Computed values

ωB97M-V/C-PCM//B3LYP-D4 with no outer waters and a literature proton hydration energy run on the aqueous half-reaction [Ce(C6H5O7)(H2O)5]⁺ + H2O + e⁻ ⇌ [Ce(C6H5O7)(H2O)6], ligand, in any protonation state: citrate (remark: the same calculation in ωB97M-V/SMD missed its lab check) finished: standard reduction potential vs. SHE = 1.66 V
DD-r2SCAN run on β-silicon nitride, Tc_Si center, total spin moment of 1 μB in the -2 charge state and 0 μB in the -3 charge state, with a metastable structure in the -3 charge state (remark: one charge is never the lowest (negative U); a lower electronic state was found) finished: trap level E_t − E_v (−3/−2) = 6.41 eV, trap depth E_c − E_t (−3/−2) = 0.55 eV
HSE06 ΔSCF on r2SCAN+rVV10 geometries run on hydroxylated α-Al2O3(0001), with 15.3 bridging OH per nm², C atom (in a molecule with no bond to the surface; bonded to H, O and C) of intact adsorbed benzaldehyde, coverage 0.73 per nm² (remark: not checked against measurements; less sure, as electrons probably drifted into a level that the hole pulls down) finished: core-level C 1s binding-energy shift (relative to C bonded to H, O and C in gaseous benzaldehyde) = -1.14 eV
r2SCAN+rVV10//rev-vdW-DF2 run on Si2H6(ads) → SiH3SiH2(ads) + H(ads) on Ru(10-15) at a Si precoverage of 5.9 nm⁻², 1.35 nm² of surface per periodic cell (remark: the same calculation in rev-vdW-DF2 missed its lab check on clean surfaces' barriers; an adsorbate has partly split; an adsorbed state may be short-lived; it may split as it lands) finished: activation energy (E_a) relative to the adsorbed reactant state = 0.02 eV
r2SCAN+rVV10 run on Ce:Hf0.5Zr0.5O2 in the antipolar Pbca phase, 12.5 cation% Ce, polar-phase (001) in-plane lattice, ε_∥ = +2%, this phase in its lowest-energy epitaxial orientation, single quasirandom Hf14Zr14Ce4O64 supercell finished: cell volume per cation = 34.96 Å^3, σ_in-plane, mean (+ tensile, − compressive) = 7.1 GPa
DFT (r2SCAN) run on amorphous In-Ga-O with In:Ga = 3:1, Ga atom (bonded to 5 O; 3.44 Å from the defect) at interstitial H (charge -1; as a hydroxyl; nearest metals Ga at 2.3 Å, Ga at 2.4 Å, In at 2.8 Å, In at 3.0 Å and In at 3.1 Å) (remark: such values missed their lab check; a learned potential made the glass; it may ionize in a larger cell; metals trap two of the electrons, and in HSE06 such forms are almost never as stable as charge +1) finished: ⁷¹Ga C_Q = 10.9 MHz, EFG tensor asymmetry = 0.44
DFT (r2SCAN) run on C54 TiSi2(001)/3C-SiC(111) (Si-terminated) coincidence interface with Mo at a substitutional Si site, solute coverage of one atom per 0.59 nm², surface unit cells matched 3:7, relative rotation 10.7°, 1.6% and 1% strain on SiC, a < b < c setting (remark: not checked against measurements; an idealized interface, with no sites tried inside the SiC; includes a transfer of charge that parted faces wouldn't have) finished: surface segregation energy from a substitutional site in bulk TiSi2 to the SiC fracture surface (negative if favorable) = 0.28 eV
r2SCAN ΔSCF on r2SCAN+rVV10 geometries run on bare, unpassivated (101) surface of the anatase polymorph of TiO2, O atom (bonded to H and O, and to Ti of the surface; donating an H bond to O) of intact adsorbed H2O2, surface concentration Γ = 0.86 nm⁻² (remark: less sure, as electrons probably drifted into a level that the hole pulls down) finished: binding energy E_b of the oxygen 1s level with respect to the vacuum level of the surface without adsorbates (calibrated to one measured line) = 539.88 eV, O 1s core-level shift with respect to the substrate line = 4.30 eV, ΔBE_final(O 1s) vs. substrate peak = 2.01 eV
rev-vdW-DF2 run on bare Ti(0001), ordered monolayer of the phosphonic acid C4H11O3P (R-PO(OH)2 → RPO3H* + ½ H2, R = butyl), 3.85 molecules per nm², 2 per cell (remark: not checked against measurements; r2SCAN+rVV10's magnetism here may be an artefact) finished: substrate workfunction (WF) before SAM deposition = 4.58 eV
DFT (r2SCAN) run on w-aluminum nitride, B_Al–Mg_Al complex, charge state -1 (remark: such values missed their lab check, which had only other elements) finished: initial-state Al 2p core-level binding-energy shift relative to the perfect crystal (single atom 2.6 Å from the defect center, lower value of the 2 inequivalent sites at that distance) = -0.54 eV, aluminum 2p initial-state chemical shift in binding energy, referenced to the perfect lattice and averaged over the 2 atoms in the higher-valued of 2 distinct sets lying 2.6 Å from the centre of the defect = -0.46 eV, initial-state Al 2p core-level shift ΔE_B with respect to the perfect crystal for the atom at 3.4 Å from the defect centre = -0.32 eV, initial-state Al 2p core-level shift ΔE_B with respect to the perfect crystal for the atom at 3.5 Å from the defect centre = -0.62 eV, initial-state Al 2p core-level shift (CLS) in binding energy vs. pristine bulk, mean over 3 atoms 4.0 Å from the defect centre = -0.30 eV, initial-state Al 2p core-level shift ΔE_B with respect to the perfect crystal for the atom at 4.1 Å from the defect centre = -0.60 eV
hybrid DFT (HSE06) run on monoclinic zirconia, Ru_Zr center, charge +2, spin 1, about C1 symmetry, nucleus: Zr with 7 O at 2.04 to 2.27 Å, 3.45 Å from the atom with the most spin (remark: hardly checked against measurements for such a metal; the ground state is unsure; the isotropic part is numerically unsure by about 3 MHz; the isotropic part lacks core polarization) finished: ⁹¹Zr principal hyperfine coupling constant of smallest magnitude = -3.81 MHz, intermediate-magnitude principal value of the ⁹¹Zr hyperfine tensor = -4.15 MHz, zirconium-91 principal hyperfine coupling (largest in magnitude) = -7.16 MHz
HSE06-D3(BJ)//r2SCAN+rVV10 with a CCSD(T) cluster correction run on Si(111), with one CH3 on each top Si atom, etch step (*Si)3Si(CH3) + HF(g) + HF(g) → (*Si)3SiF + CH4(g) + HF(g) (HF replacing CH3, with a second HF as the proton's relay), 1.15 nm² cell (remark: r2SCAN+rVV10 missed its lab check on barriers; a lower path may exist) finished: activation energy from the adsorbed state = 2.55 eV, ΔE‡ measured from the separated reactants = 2.14 eV, E_a,rev (from adsorbed products) = 3.89 eV
r2SCAN+rVV10 run on TiO2 (anatase, 16 f.u.) with Ti partially replaced by 1 Ga and 1 Sb, lowest-energy config. found, stress = 0, SG Pm, ideal anatase axes a ≤ b (remark: not checked against measurements; includes local shifts around the defects) finished: average polar shift of Ti in the a direction = 0.000 Å, average Ti polar off-centering along b = 0.005 Å, c component of the average Ti polar displacement = 0.008 Å, ionic polarisation (point-charge model, formal valences) = 0.9 μC cm⁻²
rev-vdW-DF2//r2SCAN+rVV10 run on NF3 adsorbed on bare wurtzite ZnO(10-10), coverage 0.75 per nm², reacted: split into NF (on O) and 2 × F (on Zn), 2 F-N bonds opened (remark: not checked against measurements; other products may be lower) finished: ΔE_ads, reactive, from the gas phase (exothermic < 0) = -2.76 eV
binary-encounter-Bethe (BEB) theory on Hartree-Fock orbitals with an ωB97M-V threshold run on gaseous GeO(OH)2, name: dihydroxooxogermanium (remark: this method missed its lab check) finished: peak total electron-impact ionisation cross-section = 7.77 Å²
ωB97X-D3(BJ) run on gaseous MoO2Cl2(thf), name: dichlorodioxo(tetrahydrofuran)molybdenum finished: θ_min(O–Mo–O) = 83 °, maximum bond angle θ(O-Mo-O) = 173 °
hybrid DFT (HSE06) run on wurtzite GaN (space group P63mc), Mg on Ga's site next to P on N's site, in its lowest form at each charge (remark: the pair may not be bound; not checked against measurements) finished: trace of the relaxation volume tensor for q = -1, E_F at the VBM = 16.7 Å^3, relaxation volume at charge -1, Fermi level at the bottom of the conduction band = 10.6 Å^3, rate of change of the formation energy with equibiaxial tensile strain in (001), charge -1, Fermi level at the top of the valence band = -329 meV/%, strain coefficient of the formation energy for uniaxial stress along [100], tension positive, charge state q = -1, E_F = VBM = -112 meV/%
rev-vdW-DF2 run on CH3N(C)CH2CH(CH3)O* dissociation to CH3N(C)CH2C(CH3)O* + H* at the (111) surface of nickel (remark: this method missed its lab check) finished: activation energy (E_a) relative to the adsorbed reactant state = 1.06 eV
ωB97M-V/C-PCM//B3LYP-D4 run on water-solvated hydrolysis of the Si–O bond in Si(OH)2–O of the cyclic strained-SiO2 model Si(OH)2O(SiH2O), associative route in pure H₂O, 3 explicit waters in addition to the reactants (remark: this method missed its lab check; no saddle was found, so a constrained structure stands in for it) finished: ΔG‡ for Si-O bond cleavage via TS3 measured from the separated reactants at 25 °C = 43.0 kJ/mol
PW6B95-D3(BJ)//ωB97X-D3(BJ) run on homogeneous gas-phase step Co(2,4-pentanedionate)2 + OH ⟶ Co(CH₃C(O)CHC(CH₂)O)(2,4-pentanedionate) + H₂O, acac: acetylacetonate (remark: the same calculation in ωB97M-V missed its lab check on transition metals' reaction enthalpies) finished: ΔH_rxn at 298 K = -100.7 kJ/mol
DFT (PBEsol) run on amorphous SiO2 surface with 4.1 OH groups per nm², band of the O-H stretch of weakly hydrogen-bonded OH bonded to Si (2 modes per cell) at the reacting site before the step O-H* + O-MoOCl3* → (O)2MoOCl2* + HCl (earlier: MoOCl4 binds at O-H and loses Cl as HCl), cell covering 1.5 square nanometres (remark: such values missed their lab check in r2SCAN+rVV10; one small patch, and a learned potential made the glass) finished: intensity-weighted band center in the harmonic approximation = 3568 cm-1
r2SCAN+rVV10 run on H-covered Ge(110) with one adatom bound to each topmost Ge, etch step (*Ge)(*GeH)2Ge• + CCl4(g) → (*Ge)(*GeH)2GeCl + CCl3(g) (the dangling bond taking Cl from CCl4), computational cell spanning 1.36 nm² in the surface plane (remark: its k-points omit Γ, so the gap may be too wide) finished: computed E_gap (thin slab, incl. surface states, before reaction) = 0.81 eV, computed electronic gap of the thin slab model at the TS geometry, counting surface states = 0.70 eV, computed HOMO–LUMO gap of the thin slab after the step (including surface states, any gaseous product removed) = 2.13 eV
DD-r2SCAN run on BN (boron nitride) (space group F-43m, #216), C_N–C_N complex, minimum-energy configuration at every charge state (remark: not checked against measurements) finished: minimum eigenvalue of the elastic dipole tensor P(q = -1), electron chemical potential at the VBM (positive for a defect that expands the host) = 2.3 eV, middle eigenvalue of the elastic dipole tensor, charge state -1, E_F at the valence band maximum (positive for lattice expansion) = 12.7 eV, most positive principal value of the elastic dipole tensor for charge state -1, Fermi level pinned at the VBM (positive for an expansive defect) = 15.7 eV
DFT (PBEsol) run on W/Re(0001) (single adatom, B step, triangular microfacet) finished: adatom energy at the step bottom relative to the terrace = -0.985 eV
r2SCAN+rVV10//rev-vdW-DF2 run on the reaction Al(CH3)3* → Al(CH3)2* + CH3* on Al-terminated γ-TiAl(110) precovered with 6.6 I per nm², 1.37 nm² cell (remark: the same calculation in rev-vdW-DF2 missed its lab check on clean surfaces' barriers; the saddle has no imaginary mode on a rigid slab; the surface itself rearranges; the layer rearranges into a higher form than its reference, and a lower one may exist; may include a further rebuilding of the surface; getting through the layer probably has a higher barrier; the slab's lower magnetic state isn't used; it binds differently on the clean surface) finished: transition-state destabilisation relative to the clean surface, both energies referenced to the gas (positive = less stable) = 2.08 eV
r2SCAN + T-matrix and Boltzmann transport run on zinc-blende GeSi, Au_i center, ordered host, defect in charge state +1, excluding free-carrier scattering (remark: this method missed its lab check on dopants that give free carriers; may not be converged in the phonon mesh; the real, disordered material conducts heat much less well; rough, as an atom is too loosely held to be harmonic) finished: phonon thermal conductivity at 300 K and a defect density of 1 × 10¹⁷ cm⁻³ = 125 W/(m·K), κ_ph (T = 300 K, n_def = 1 × 10¹⁸ cm⁻³) = 109 W/(m·K), phonon contribution to the thermal conductivity at 300 K with 1 × 10¹⁹ defects per cm³ = 70.6 W/(m·K), lattice heat conductivity for 1 × 10²⁰ defects per cubic centimetre at 300 K = 27.3 W/(m·K)
DFT (r2SCAN) run on amorphous Ga-Zn-O with Ga:Zn = 1:1, Zn atom (bonded to 3 O and 1 H; to 4 O without the defect; 1.90 Å from the defect) at an O vacancy holding one H (charge +1; as H on metal; the missing O was bonded to 1 Ga and 2 Zn; nearest metals Ga at 1.7 Å, Zn at 2.0 Å, Zn at 2.2 Å, Zn at 2.9 Å and Zn at 3.8 Å) (remark: not checked against measurements; a learned potential made the glass; without the cell's charged background, about 0.2 eV higher per unit of positive charge; with the core hole its sign may differ) finished: initial-state chemical shift of the Zn 1s binding energy from its mean in the defect-free film = 0.46 eV, initial-state contribution to the Zn 1s binding energy shift, referenced to the same atom with no defect present = 1.26 eV
r2SCAN on HSE06 geometries run on C (carbon) (space group Fd-3m, #227), Mg_C–Si_C complex, charge -1, spin 1/2, about Cs symmetry, nucleus: C with 4 C at 1.49 to 1.58 Å, 2.2 Å from the atom with the most spin, mean of 2 alike (remark: in a test radical the isotropic part was over 25% off the all-electron value) finished: isotropic ¹³C hyperfine coupling constant = 39.8 MHz, anisotropic ¹³C HFC A_aniso (A∥ = A_iso + 2A_aniso) = 1.55 MHz
ωB97X-D3(BJ) run on gas-phase addition of H2S to MoO2Cl2 to form MoO(OH)(SH)Cl2 finished: ΔS of reaction at 1 bar and 298 K = -149.2 J/(mol K), change in zero-point energy on reaction = 14.6 kJ/mol
r2SCAN with HSE06 band edges run on HfSiO4 (hafnium silicate) (space group I4_1/amd, #141), Au_Hf center, under the most favourable growth conditions for the dopant, Δμ_Au = 0 eV and Δμ_Hf = -9.45 eV relative to the elemental phases (remark: not checked against measurements) finished: charge-state -3 formation energy (E_F at the VB maximum) = 15.43 eV, energy of defect formation with the Fermi level at the gap centre = 3.28 eV
PBEsol ΔSCF on r2SCAN+rVV10 geometries run on bare (111)-oriented platinum surface, surface Pt atom (bonded to 9 Pt, and to C of the adsorbate; 0.2 Å above the adsorbate-free surface's top heavy atom; one of 2 alike) beside reacted AlMe3 (split into CH3Al (on Pt) and 2 × CH3 (on Pt)), surface concentration Γ = 0.94 nm⁻² (remark: its lab check passed, but had no case like this; other products may be lower) finished: Pt 4f7/2 binding energy (referenced to the Fermi level, calibrated to one measured line) = 71.41 eV, Pt 4f7/2 core-level shift with respect to the substrate line = 0.35 eV
harmonic transition-state theory on r2SCAN+rVV10//rev-vdW-DF2 run on reaction Ti(CH3CH(CH3)O)4* → Ti(CH3CH(CH3)O)3* + CH3CH(CH3)O* on Si-terminated C54-TiSi2(111) (remark: the same calculation in rev-vdW-DF2 missed its lab check on barriers) finished: log10 of the forward rate constant in s⁻¹ at 200 °C = -2.8, log10 of the forward rate constant in s⁻¹ at 300 °C = -0.2, log10 of the forward rate constant in s⁻¹ at 400 °C = 1.7